Relaxed structures from a DFT study of Cu at the coincidence interface of Rh(111) with TiN(001)

They can include metastable forms and reference structures, such as a clean host or a free molecule. Learned potentials proposed many of the starting structures, and made any amorphous part.

A slab (CuN44Rh96Ti44), relaxed in r2SCAN with the first 38 atoms held:
185
Lattice="-2.6874 9.3093 0 -10.7495 0 0 0 0 32.61" pbc="T T F"
N -4.193 0.887 12.735
N -5.904 3.469 12.844
N -7.606 6.022 12.847
N -11.761 6.814 12.827
N -0.064 0.025 12.911
Ti -2.164 0.435 12.9
Ti -6.222 1.343 12.895
N -8.317 1.757 12.895
N -1.761 2.547 12.899
Ti -3.831 2.932 12.887
Ti -7.936 3.831 12.899
N -10.029 4.297 12.882
N -3.457 5.067 12.876
Ti -5.543 5.539 12.877
Ti -9.648 6.369 12.945
Ti -3.11 7.27 12.93
N -5.158 7.612 12.86
Ti -7.256 8.15 12.896
N -9.307 8.539 12.862
Ti -10.439 2.173 12.973
Ti -1.404 4.754 12.988
Ti -11.348 8.917 12.976
Rh -7.676 2.021 15.012
Rh -2.211 2.111 14.989
Rh -6.253 4.283 15.011
Rh -3.568 4.478 14.965
Rh -7.611 6.613 14.961
Rh -4.902 6.829 14.988
Rh -8.946 8.991 14.985
Rh -3.489 9.085 15.049
Rh -9.053 4.38 15.123
Rh -4.891 2.052 15.178
Rh -2.175 6.724 15.238
Rh -6.227 9.084 15.172
Rh -10.323 6.718 15.317
Rh -10.283 2.064 15.375
Rh -11.627 4.394 15.357
Rh -11.631 9.037 15.354
Cu -7.489 8.574 4.666
N -2.093 0.47 6.524
N -6.286 1.346 6.545
N -10.42 2.164 6.531
N -3.82 3.012 6.503
N -7.981 3.855 6.523
N -1.375 4.697 6.524
N -5.526 5.54 6.519
N -9.691 6.386 6.524
N -3.081 7.232 6.524
N -7.207 8.012 6.522
N -11.399 8.936 6.516
Ti -4.186 0.964 6.594
Ti -9.373 8.523 6.621
Ti -0.022 0.056 6.691
Ti -8.342 1.753 6.69
Ti -1.723 2.583 6.684
Ti -5.909 3.434 6.675
Ti -10.057 4.277 6.69
Ti -3.451 5.1 6.686
Ti -7.609 5.944 6.673
Ti -11.772 6.802 6.676
Ti -5.133 7.644 6.666
N -4.188 0.892 8.603
N -5.898 3.431 8.647
N -5.163 7.661 8.648
Ti -7.246 8.104 8.634
N -9.321 8.51 8.633
N -0.032 0.046 8.67
Ti -2.125 0.46 8.664
Ti -6.258 1.307 8.664
N -8.343 1.736 8.668
Ti -10.419 2.157 8.7
N -1.74 2.583 8.665
Ti -3.819 2.993 8.672
Ti -7.981 3.857 8.686
N -10.054 4.277 8.667
Ti -1.373 4.703 8.686
N -3.451 5.122 8.664
Ti -5.529 5.554 8.676
N -7.608 5.971 8.656
Ti -9.683 6.406 8.675
N -11.76 6.815 8.654
Ti -3.082 7.241 8.679
Ti -11.39 8.925 8.685
Ti -4.183 0.894 10.702
Ti -5.903 3.453 10.722
Ti -7.619 5.993 10.737
Ti -5.155 7.639 10.731
Ti -9.328 8.519 10.735
Ti -0.03 0.041 10.761
N -2.106 0.459 10.799
N -6.27 1.323 10.792
Ti -8.345 1.74 10.754
N -10.416 2.159 10.839
Ti -1.734 2.578 10.755
N -3.818 3.001 10.793
N -7.976 3.86 10.811
Ti -10.053 4.284 10.769
N -1.373 4.692 10.832
Ti -3.44 5.096 10.753
N -5.529 5.545 10.797
N -9.685 6.4 10.813
Ti -11.763 6.812 10.77
N -3.086 7.233 10.816
N -7.242 8.086 10.777
N -11.396 8.937 10.826
Rh -6.306 1.256 17.311
Rh -3.592 1.291 17.346
Rh -7.641 3.594 17.308
Rh -4.934 3.61 17.323
Rh -6.277 5.913 17.262
Rh -3.608 5.965 17.317
Rh -7.635 8.237 17.3
Rh -4.931 8.283 17.338
Rh -0.927 1.277 17.406
Rh -2.279 3.617 17.378
Rh -8.958 5.93 17.388
Rh -8.948 1.287 17.491
Rh -10.297 3.606 17.502
Rh -11.651 5.93 17.502
Rh -13.006 8.256 17.453
Rh -10.293 8.272 17.463
Rh -4.935 0.497 19.529
Rh -6.278 2.831 19.524
Rh -3.606 2.832 19.54
Rh -7.608 5.154 19.529
Rh -4.94 5.158 19.503
Rh -6.279 7.475 19.509
Rh -10.322 0.502 19.602
Rh -7.604 0.503 19.603
Rh -2.266 0.505 19.554
Rh -8.948 2.832 19.614
Rh -0.925 2.83 19.594
Rh -10.296 5.157 19.619
Rh -2.276 5.159 19.585
Rh -11.654 7.485 19.618
Rh -8.945 7.479 19.572
Rh -3.617 7.487 19.563
Rh -4.94 2.048 21.76
Rh -2.261 2.05 21.764
Rh -10.312 2.058 21.789
Rh -7.614 2.055 21.783
Rh -11.658 4.383 21.785
Rh -8.954 4.383 21.785
Rh -6.276 4.374 21.761
Rh -3.606 4.38 21.759
Rh -10.304 6.711 21.792
Rh -7.614 6.701 21.764
Rh -4.944 6.704 21.752
Rh -2.254 6.707 21.781
Rh -11.653 9.041 21.794
Rh -8.959 9.032 21.777
Rh -6.285 9.029 21.756
Rh -3.599 9.031 21.774
Rh -3.597 1.271 23.944
Rh -0.911 1.276 23.947
Rh -4.937 3.599 23.949
Rh -2.256 3.602 23.945
Rh -6.278 5.927 23.948
Rh -3.6 5.928 23.944
Rh -4.943 8.253 23.945
Rh -8.965 1.281 23.964
Rh -6.275 1.274 23.959
Rh -10.31 3.609 23.959
Rh -7.617 3.604 23.962
Rh -11.657 5.933 23.959
Rh -8.96 5.933 23.962
Rh -13.002 8.259 23.954
Rh -10.307 8.262 23.964
Rh -7.62 8.253 23.953
Rh -10.314 0.502 26.105
Rh -7.622 0.502 26.115
Rh -4.933 0.493 26.11
Rh -2.251 0.497 26.099
Rh -8.967 2.832 26.112
Rh -6.278 2.823 26.114
Rh -3.594 2.821 26.1
Rh -0.908 2.828 26.101
Rh -4.936 5.148 26.105
Rh -10.312 5.158 26.109
Rh -7.621 5.152 26.114
Rh -2.253 5.155 26.102
Rh -11.657 7.485 26.109
Rh -8.965 7.482 26.114
Rh -6.278 7.474 26.108
Rh -3.596 7.48 26.102
